{"compound": "BrNPb₂", "space_group": "R3̄m, no. 166", "method": "DFT-PBE", "volume per atom [Å3/atom]": 24.3}